We ran PBE0-D3(BJ)/SMD//B3LYP-D4 on the aqueous cleavage of the Sb-O bond of Sb(OH)2-OSb(OH)2 (a cluster model of the native oxide of a III-V compound of Sb) by HF2⁻ (associative pathway, 3 additional explicit waters, etchant concentration 1 mol/L) (remark: this method missed its lab check; no saddle was found, so a constrained structure stands in for it) and found that its Gibbs free energy of TS3 (Sb-O bond cleavage) relative to the separated reactants at 25 °C is 17.6 kJ/mol.
When the gas-phase reaction In(CF3)Cl2 → InCl2 + CF3 is calculated with a collision-limit estimate on ωB97M-V//PBE0-D3(BJ) (remark: not checked against measurements), the common logarithm of an upper bound on the high-pressure-limit rate constant in s⁻¹ at 200 °C is -7.8, the common logarithm of an upper bound on the high-pressure-limit rate constant in s⁻¹ at 300 °C is -3.3 and the common logarithm of an upper bound on the high-pressure-limit rate constant in s⁻¹ at 400 °C is -0.1.
We ran RPBE//rev-vdW-DF2 on NH adlayer on the Ru(0001) surface (surface cell area 1.02 nm²) and found that its adsorbate formation energy averaged over the layer, 13.8 nm⁻², with chemical potentials set by NH$_{3}$(g) and H$_{2}$(g) is 0.49 eV and its adsorbate formation energy averaged over the layer, 15.7 nm⁻², with chemical potentials set by NH$_{3}$(g) and H$_{2}$(g) is 0.71 eV.
We ran HISS on Sr on Hf's site in monoclinic HfO2 [P21/c] (net spin 1 μB at charge -1 and 0 μB at charge -2) (remark: one charge is never the lowest (negative U); such barriers missed their lab check, and real ones can be far lower) and found that its classical electron-capture energy barrier from the crossing of the configuration-coordinate curves, initial charge -1 is 1.25 eV and its Marcus barrier height for electron trapping at the defect with charge -1 is 1.81 eV.
We ran r2SCAN+rVV10 on the reaction Si-C + H2 → Si-H + H-C of one molecule with one Si-C bond in amorphous SiBCN with 8% H (modelled as Si28B24N54C8H10) (mean over 3 typical bonds) (remark: barely checked against measurements; the glass is a bond-switching model; this glass's gap and easiest reactions may be those of defects; probably about 0.2 eV too low, to judge by coupled cluster on molecules; many such bonds gave no path) and found that its ΔE‡ (relative to the separated gas molecule and glass) is 3.03 eV and its energy barrier relative to the most stable pre-reaction complex at the bond is 1.54 eV.
When aluminum diffusion by exchange with a vacancy in TaC (tantalum carbide) [Fm$\bar{3}$m] (substitutional on the C site, paired with a C vacancy, chemical potentials limited by the elemental phases or spontaneous vacancy formation, competing compounds neglected) is calculated with r2SCAN (remark: this method missed its lab check; diffusion in real samples may be far faster), the activation energy of diffusion with equilibrium vacancies, Ta-rich is 2.11 eV and the activation energy of diffusion with equilibrium vacancies, C-rich is 2.74 eV.
We ran r2SCAN on an O atom (neighbours Zn at 2.03 Å (which has 4 O), In at 2.19 Å (4 O), In at 2.21 Å (5 O), In at 2.23 Å (5 O); 3.51 Å from the defect) at an O vacancy (charge +1; the missing O was bonded to 3 In; nearest metals In at 2.1 Å, In at 2.2 Å, In at 2.3 Å, Ga at 3.0 Å and Ga at 3.4 Å) in amorphous In-Ga-Zn oxide (In:Ga:Zn = 3:2:1) (remark: a learned potential made the glass; it may ionize in a larger cell; this form is never the stable one in HSE06) and found that its integrated s spin density within the atom's PAW sphere is 0.006 electrons and its p spin population ρ$_{p}$ inside the atom's PAW sphere is 0.035 electrons.
When the reaction Ti(N(CH3)2)2(Cp)* → Ti(N(CH3)2)2* + (Cp)* on N/Ti-terminated TiN(100) is calculated with rev-vdW-DF2 (remark: DFT didn't follow the whole path), the d$_{TS}$(Ti-C), breaking bond is 3.11 Å, the rigid-slab imaginary frequency at the first-order saddle point, given as a positive number is 81 cm-1, the Bader charge on the adsorbate in the transition state (net) is -0.50 e and the ΔZPE‡ (forward) is -0.12 eV.
We ran rev-vdW-DF2 with spin-orbit coupling on 2L HfSe$_{2}$ with antiparallel AbC-AcB stacking order (strain: -4% biaxial, stacking order: bottom → top, anions: uppercase) (remark: not checked against measurements; rough, as the gap is nearly or fully closed) and found that its average electrostatic potential at the top-layer atoms relative to the bottom-layer atoms is -1.8 mV.
We ran transition-state theory on r2SCAN+rVV10 on MoO2Cl2 adsorbed on a full inhibitor layer of trimethoxy(propyl)silane (bound by Si(nPr)(OMe)3 + H* → SiC5H13O2* + CH4O; 2.3 per nm²), less one molecule per cell, on monoclinic ZrO$_{2}$($\bar{1}$11), hydroxylated (4.5 bridging OH per nm²) (1.33 nm² supercell) (remark: not checked against measurements; with estimated vibrations) and found that its Arrhenius activation energy for molecular desorption (400 °C) is 2.44 eV, its base-10 logarithm of the Arrhenius A factor for non-dissociative desorption in s⁻¹ at 400 °C is 18.7, its common logarithm of k$_{des}$ in s⁻¹ for the molecularly adsorbed species leaving intact at 250 °C is -4.9, its common logarithm of k$_{des}$ in s⁻¹ for the molecularly adsorbed species leaving intact at 400 °C is 0.4 and its common logarithm of k$_{des}$ in s⁻¹ for the molecularly adsorbed species leaving intact at 550 °C is 3.7.
We ran r2SCAN with HSE06 band edges on Re on Ga's site in beta-Ga2O3 [C2/m] (on the 4i site with 6 O neighbours at a mean 2.00 Å) (remark: spin-orbit coupling matters here, and is left out; less sure for a partly filled d or f shell; the host's gap may be too narrow) and found that its (+2/+1) thermodynamic transition level above the valence band edge is 1.81 eV and its (+2/+1) thermodynamic transition level below the conduction band edge is 2.38 eV.
When an O vacancy with 2 Al in place of 2 Hf beside it near the interface of monoclinic HfO2(001) on amorphous SiO2 (0.7 Å into the monoclinic HfO2 from interface 1) is calculated with HSE06 (remark: one site in one model; this method missed its lab check), the A$_{iso}$(27Al) of the atom with the highest spin population, q = -1 is 551.4 MHz.